Computed values

formula, case, functional, remark, result
Hf single atom on suspended monolayer h-BN with a single V_N defect, "landing site when arriving from above, periodic 71-atom sheet", HSE06+rVV10 on r2SCAN+rVV10 geometries, -, "top filled electronic level, measured from the vacuum level on the side where the atom sits -4.25 eV; lowest unoccupied eigenvalue aligned to the electrostatic vacuum potential on the atom's side -2.77 eV"
isolated Sb atom on suspended single-layer h-BN with a V_B defect whose 3 nearest-neighbour atoms are replaced by O, "initial adsorption site, periodic layer of 71 atoms per supercell", r2SCAN+rVV10, -, "top filled electronic level, measured from the vacuum level on the side where the atom sits -5.43 eV; lowest unoccupied eigenvalue aligned to the electrostatic vacuum potential on the atom's side -2.92 eV"
Co adatom on free-standing 1H-WSe2 monolayer with a W monovacancy, "landing site when arriving from above, periodic 80-atom sheet", HSE06+rVV10 on r2SCAN+rVV10 geometries, -, "top filled electronic level, measured from the vacuum level on the side where the atom sits -5.28 eV; lowest unoccupied eigenvalue aligned to the electrostatic vacuum potential on the atom's side -4.38 eV"
one Ca atom on free-standing monolayer h-BN with a single B vacancy, "where it lands, in a periodic sheet of 71 atoms", HSE06+rVV10 on r2SCAN+rVV10 geometries, -, "top filled electronic level, measured from the vacuum level on the side where the atom sits -4.91 eV; lowest unoccupied eigenvalue aligned to the electrostatic vacuum potential on the atom's side -3.69 eV"
"one Ru atom on a free-standing 1H-MoSe2 monolayer with an Se tetravacancy, two adjacent sites vacant in both the top and bottom faces", "initial adsorption site, periodic layer of 77 atoms per supercell", r2SCAN+rVV10, -, "top filled electronic level, measured from the vacuum level on the side where the atom sits -5.16 eV; lowest unoccupied eigenvalue aligned to the electrostatic vacuum potential on the atom's side -4.71 eV"
Mo adatom on a free-standing 1H-WSe2 monolayer with a nearest-neighbour Se divacancy in the top layer, "landing site when arriving from above, periodic 79-atom sheet", r2SCAN+rVV10, -, "top filled electronic level, measured from the vacuum level on the side where the atom sits -4.83 eV; lowest unoccupied eigenvalue aligned to the electrostatic vacuum potential on the atom's side -4.11 eV"
"Sb single atom on pristine InSe monolayer, free-standing", "initial adsorption site, periodic layer of 64 atoms per supercell", r2SCAN+rVV10, -, "top filled electronic level, measured from the vacuum level on the side where the atom sits -5.49 eV; lowest unoccupied eigenvalue aligned to the electrostatic vacuum potential on the atom's side -4.20 eV"
one Pt atom on free-standing single-layer h-BN from which one hexagonal ring of six atoms is removed, "initial adsorption site, periodic layer of 66 atoms per supercell", r2SCAN+rVV10, -, "top filled electronic level, measured from the vacuum level on the side where the atom sits -5.09 eV; lowest unoccupied eigenvalue aligned to the electrostatic vacuum potential on the atom's side -2.97 eV"
free-standing pristine monolayer GaSe, -, HSE06+rVV10 on r2SCAN+rVV10 geometries, -, highest occupied level relative to vacuum -6.45 eV; LUMO level (vacuum level = 0) -3.37 eV
one Ru atom on a free-standing trigonal-prismatic (1H) WS2 monolayer lacking one S atom in the upper face and the S atom directly beneath it, "initial adsorption site, periodic layer of 79 atoms per supercell", HSE06+rVV10 on r2SCAN+rVV10 geometries, -, "top filled electronic level, measured from the vacuum level on the side where the atom sits -5.71 eV; lowest unoccupied eigenvalue aligned to the electrostatic vacuum potential on the atom's side -4.00 eV"
single Pd atom on free-standing ML 1T-ZrS2 with a top-bottom S vacancy pair at the shortest possible separation, "initial adsorption site, periodic layer of 46 atoms per supercell", r2SCAN+rVV10, -, "top filled electronic level, measured from the vacuum level on the side where the atom sits -5.16 eV; lowest unoccupied eigenvalue aligned to the electrostatic vacuum potential on the atom's side -5.04 eV"
"one Ir atom on free-standing monolayer 1H-MoSe2 with two Se vacancies, one in each face and as close as they can be", "where it lands, in a periodic sheet of 79 atoms", r2SCAN+rVV10, -, "top filled electronic level, measured from the vacuum level on the side where the atom sits -5.13 eV; lowest unoccupied eigenvalue aligned to the electrostatic vacuum potential on the atom's side -4.37 eV"
one Pt atom on free-standing monolayer 1H-MoS2 with two neighbouring S vacancies in the upper face, "where it lands from above, in a periodic sheet of 79 atoms", HSE06+rVV10 on r2SCAN+rVV10 geometries, -, "top filled electronic level, measured from the vacuum level on the side where the atom sits -6.15 eV; lowest unoccupied eigenvalue aligned to the electrostatic vacuum potential on the atom's side -4.62 eV"
single Zn atom on free-standing monolayer 1H-WS2 with a V_WS6 vacancy complex (one W and its six S neighbours missing), "initial adsorption site, periodic layer of 74 atoms per supercell", HSE06+rVV10 on r2SCAN+rVV10 geometries, -, "top filled electronic level, measured from the vacuum level on the side where the atom sits -5.99 eV; lowest unoccupied eigenvalue aligned to the electrostatic vacuum potential on the atom's side -5.63 eV"
single Ni atom on free-standing ML 1T-PtS2 with a top-bottom S vacancy pair at the shortest possible separation, "initial adsorption site, periodic layer of 46 atoms per supercell", r2SCAN+rVV10, -, "top filled electronic level, measured from the vacuum level on the side where the atom sits -5.96 eV; lowest unoccupied eigenvalue aligned to the electrostatic vacuum potential on the atom's side -5.04 eV"
Ti adatom on free-standing 1H-MoSe2 monolayer with a Mo monovacancy, "initial adsorption site, periodic layer of 80 atoms per supercell", r2SCAN+rVV10, -, "top filled electronic level, measured from the vacuum level on the side where the atom sits -5.50 eV; lowest unoccupied eigenvalue aligned to the electrostatic vacuum potential on the atom's side -5.20 eV"
one Cu atom on a free-standing trigonal-prismatic (1H) MoS2 monolayer lacking one S atom in the upper face and the S atom directly beneath it, "initial adsorption site, periodic layer of 79 atoms per supercell", r2SCAN+rVV10, -, "top filled electronic level, measured from the vacuum level on the side where the atom sits -5.15 eV; lowest unoccupied eigenvalue aligned to the electrostatic vacuum potential on the atom's side -4.62 eV"
lone chromium adatom on suspended monolayer 1H-MoTe2 with one oxygen dopant replacing an Te atom of the upper face, "landing site when arriving from above, periodic 63-atom sheet", HSE06+rVV10 on r2SCAN+rVV10 geometries, -, "top filled electronic level, measured from the vacuum level on the side where the atom sits -4.54 eV; lowest unoccupied eigenvalue aligned to the electrostatic vacuum potential on the atom's side -3.67 eV"
one Bi atom on a free-standing pristine WSe2 monolayer with the trigonal prismatic 1H structure, "initial adsorption site, periodic layer of 81 atoms per supercell", r2SCAN+rVV10, -, "top filled electronic level, measured from the vacuum level on the side where the atom sits -5.15 eV; lowest unoccupied eigenvalue aligned to the electrostatic vacuum potential on the atom's side -3.63 eV"
"one Re atom on free-standing monolayer 1H-WS2 with two S vacancies, one in each face and as close as they can be", "where it lands, in a periodic sheet of 79 atoms", HSE06+rVV10 on r2SCAN+rVV10 geometries, -, "top filled electronic level, measured from the vacuum level on the side where the atom sits -5.78 eV; lowest unoccupied eigenvalue aligned to the electrostatic vacuum potential on the atom's side -3.98 eV"
one Al atom on substrate-free monolayer 1H-WSe2 with a W-centred vacancy including three of its first-shell Se atoms (cut from the top face), "landing site when arriving from above, periodic 77-atom sheet", HSE06+rVV10 on r2SCAN+rVV10 geometries, -, "top filled electronic level, measured from the vacuum level on the side where the atom sits -5.17 eV; lowest unoccupied eigenvalue aligned to the electrostatic vacuum potential on the atom's side -4.37 eV"
one W atom on free-standing monolayer h-BN with a divacancy, "where it lands, in a periodic sheet of 70 atoms", r2SCAN+rVV10, -, "top filled electronic level, measured from the vacuum level on the side where the atom sits -4.25 eV; lowest unoccupied eigenvalue aligned to the electrostatic vacuum potential on the atom's side -3.10 eV"
one Ag atom on free-standing monolayer 1H-WSe2 with one W vacancy, "where it lands from above, in a periodic sheet of 80 atoms", HSE06+rVV10 on r2SCAN+rVV10 geometries, -, "top filled electronic level, measured from the vacuum level on the side where the atom sits -5.21 eV; lowest unoccupied eigenvalue aligned to the electrostatic vacuum potential on the atom's side -4.47 eV"
"one Rh atom on free-standing monolayer 1H-MoS2 with one S vacancy in the upper face, at 4% biaxial tension", "where it lands from above, in a periodic sheet of 80 atoms", HSE06+rVV10 on r2SCAN+rVV10 geometries, -, "top filled electronic level, measured from the vacuum level on the side where the atom sits -6.04 eV; lowest unoccupied eigenvalue aligned to the electrostatic vacuum potential on the atom's side -4.96 eV"
one Rh atom on free-standing pristine monolayer GaSe, "where it lands, in a periodic sheet of 64 atoms", HSE06+rVV10 on r2SCAN+rVV10 geometries, -, "top filled electronic level, measured from the vacuum level on the side where the atom sits -5.97 eV; lowest unoccupied eigenvalue aligned to the electrostatic vacuum potential on the atom's side -3.98 eV"
Cu single atom on suspended monolayer h-BN with a single V_N defect, "landing site when arriving from above, periodic 71-atom sheet", r2SCAN+rVV10, -, "top filled electronic level, measured from the vacuum level on the side where the atom sits -4.42 eV; lowest unoccupied eigenvalue aligned to the electrostatic vacuum potential on the atom's side -2.38 eV"
single tin adatom on suspended monolayer HfSe2 (1T polytype) without defects, "initial adsorption site, periodic layer of 48 atoms per supercell", r2SCAN+rVV10, the spin state depends on the k-mesh, "top filled electronic level, measured from the vacuum level on the side where the atom sits -4.62 eV; lowest unoccupied eigenvalue aligned to the electrostatic vacuum potential on the atom's side -4.55 eV"
"1H-MoSe2 monolayer, free-standing, with one top-side Se point vacancy and one Y atom", "landing site when arriving from above, periodic 80-atom sheet", r2SCAN+rVV10, -, "top filled electronic level, measured from the vacuum level on the side where the atom sits -4.71 eV; lowest unoccupied eigenvalue aligned to the electrostatic vacuum potential on the atom's side -4.18 eV"
"one Al atom on free-standing single-layer 1H-MoS2 with 2 S vacancies at nearest separation across the two faces, at +4% (tensile) biaxial strain", "initial adsorption site, periodic layer of 79 atoms per supercell", r2SCAN+rVV10, -, "top filled electronic level, measured from the vacuum level on the side where the atom sits -5.70 eV; lowest unoccupied eigenvalue aligned to the electrostatic vacuum potential on the atom's side -5.33 eV"
Ta adatom on free-standing 1H-MoSe2 monolayer with a Mo monovacancy, "initial adsorption site, periodic layer of 80 atoms per supercell", HSE06+rVV10 on r2SCAN+rVV10 geometries, -, "top filled electronic level, measured from the vacuum level on the side where the atom sits -5.79 eV; lowest unoccupied eigenvalue aligned to the electrostatic vacuum potential on the atom's side -5.36 eV"
isolated Au atom on suspended single-layer h-BN with a V_B defect whose 3 nearest-neighbour atoms are replaced by O, "initial adsorption site, periodic layer of 71 atoms per supercell", r2SCAN+rVV10, -, "top filled electronic level, measured from the vacuum level on the side where the atom sits -5.32 eV; lowest unoccupied eigenvalue aligned to the electrostatic vacuum potential on the atom's side -3.89 eV"
Sn single atom on suspended monolayer h-BN with a single V_B defect, "initial adsorption site, periodic layer of 71 atoms per supercell", HSE06+rVV10 on r2SCAN+rVV10 geometries, -, "top filled electronic level, measured from the vacuum level on the side where the atom sits -6.26 eV; lowest unoccupied eigenvalue aligned to the electrostatic vacuum potential on the atom's side -4.46 eV"